DFT results

| Formula | Case | Theory | Remark | Result |
|---|---|---|---|---|
| clean (0001) facet of Ru | reaction [C6H17N2Si]* + Ru(PhEt)(Et-chd) → [C6H17N2Si]Ru(PhEt)* + Et-chd (Ru(PhEt)(Et-chd) = (1-ethyl-1,4-cyclohexadiene)(ethylbenzene)ruthenium) at a full inhibitor layer of bis(dimethylamino)dimethylsilane (bound by SiMe2(NMe2)2 → SiC6H17N2* + ½ H2; 1.9 per nm²), surface cell area 1.57 nm² | r2SCAN+rVV10 | not checked against measurements | reaction energy to the adsorbed products, relative to the separated reactants 1.07 eV |
| the reaction Mo(CH2CHCH2)Cp(CO)* → Mo(CH2CHCH2)(CO)* + (Cp)* on Mo(110) | - | optB88-vdW//rev-vdW-DF2 | this method puts whole depositions too far uphill | reaction energy with each species adsorbed separately -0.36 eV |
| the reaction SiHCl* → SiCl* + H* on Si-terminated Mo3Si(110) | - | r2SCAN+rVV10//rev-vdW-DF2 | not checked against measurements | reaction energy with each species adsorbed separately 0.20 eV |
| reaction Al(acac)(CH3)2* → Al(acac)(CH3)* + CH3* on Al-terminated θ-CuAl2(001) | acac: acetylacetonate | optB88-vdW//rev-vdW-DF2 | this method puts whole depositions too far uphill | reaction energy with each species adsorbed separately -0.14 eV |
| bare W(110) | reaction Hf(NO3)4 → HfN3O10* + O* + NO* (in which further bonds part too), 1.13 nm² cell | RPBE//r2SCAN+rVV10 | not checked against measurements; other bonds change too | reaction energy to the adsorbed products, relative to the separated reactants -7.60 eV |
| reaction Ir(hfac)(CO)2* → Ir(hfac)(CO)* + CO* on Ir(111) | hfac: hexafluoroacetylacetonate | RPBE//rev-vdW-DF2 | this method puts whole depositions too far uphill | reaction energy with each species adsorbed separately -0.38 eV |
| methylated amorphous SiO2 (a model of SiOCH), with 2.8 Si-CH3 and 1.4 OH per nm² | reaction O-H* + HfCp(OMe)3 → O-Hf(C5H5)(OMe)2* + MeOH (HfCp(OMe)3 = (cyclopentadienyl)trimethoxohafnium), 1.45 nm² cell | HSE06-D3(BJ)//r2SCAN+rVV10 | not checked against measurements; one patch of a glass that a learned potential made; the slab may have a lower form | reaction energy to the adsorbed products, relative to the separated reactants -1.37 eV; overall energy change of reaction from isolated reactants to isolated products -0.96 eV; by-product desorption energy 0.41 eV |
| the reaction BCl* → B* + Cl* on Rh(111) | - | rev-vdW-DF2 | not checked against measurements | reaction energy with each species adsorbed separately 0.24 eV |
| *CH$_3$NCH$_2$O + *O → *CH$_3$NCHO + *OH on Cu(111) | - | optB88-vdW//rev-vdW-DF2 | not checked against measurements | reaction energy with each species adsorbed separately -1.30 eV |